Ba3NiO4 (space group R-3c, No. 167) (+1% strain applied along the [0001] axis) was studied in rigid-ion Morse (force field), where its mean atomic volume equals 19.1 Å3/atom.
Within TM, β-Mn-type Mo3Al2C ((110) in-plane biaxial strain of +3%) is found to have an electronic density of states near the Fermi level (within about 0.4 eV) of 0.642 states/eV per atom.
Ca2LaTaO6 (space group P21/c) was studied in hybrid DFT (HSE06), where its computed smallest direct gap equals 5.636 eV.
MgCd7SeTe7 (space group Pmm2) was studied in DFT (PBEsol), where its computed electronic band gap equals 0.73 eV.
Ge5Te6 (space group R-3m, No. 166) ((0001) in-plane biaxial strain of +1%) was studied in r2SCAN+rVV10, where its lattice strain perpendicular to the (0001) planes equals -1.249 %.
Hf5Ga4 (space group P63/mcm) (on the lattice of Hf5Al4) was studied in DFT (r2SCAN), where its average nearest-neighbor distance equals 2.783 angstrom and its average distance from the Ga site to its first coordination shell equals 2.889 angstrom.
Within HSE06+D3, C2I4 (space group P21/c) (at 2 GPa) is found to have a mean atomic volume of 29.4 Å3/atom.
Within MEAM (force field), MoPt2 (space group Immm, No. 71) (+2% (010) biaxial strain, out-of-plane dimension fixed) is found to have a strain energy per atom of 21.13 meV atom⁻¹ and a half-trace of the in-plane stress tensor (compression negative) of 10.72 GPa.
Hf3PbO (space group Cmcm, No. 63) was studied in DFT-LDA, where its electronic density of states near the Fermi level (within about 0.2 eV) equals 0.579 states/eV per atom.
Ba2TlPCl2 (space group P-6m2) (-2.25% uniaxial strain along [1-100], other dimensions held) was studied in DFT (PBEsol), where its strain energy per atom equals 2.779 meV atom⁻¹ and its uniaxial stress (tension positive) equals -1.032 GPa.
TiCoSi (space group P-62m, No. 189) (-4.5% (10-10) biaxial strain, out-of-plane dimension fixed) was studied in DFT (r2SCAN), where its computed electronic band gap equals 0.00 eV.
Within DFT (r2SCAN), Sr4TiRuO8 (space group Cmmm) is found to have an enthalpy of formation of -2.90 eV/atom.
Within DFT (PBEsol), CrFe4Rh (space group F-43m) (+0.75% biaxial strain in the (001) plane) (remark: doubtful) is found to have a mean atomic volume of 11.6 Å3/atom.
CaPdAu (space group Imma, No. 74) was studied in hybrid DFT (HSE06) (remark: doubtful: it includes the strain energy of another functional's geometry), where its enthalpy of formation equals -0.76 eV/atom.
Within PET-OMat-S (machine-learned potential), BaSe (space group P63mc) (remark: doubtful: the cell is unstable against strain in DFT) is found to have a c11 of 24.52 GPa, a c12 of 46.84 GPa, a c13 of 5.55 GPa, a c33 of 31.32 GPa and a c44 of 7.07 GPa.
ZnGeAs2 (space group P-4m2, No. 115) was studied in DFT (r2SCAN), where its electronic density of states near the Fermi level (within about 0.2 eV) equals 0.036 states/eV per atom.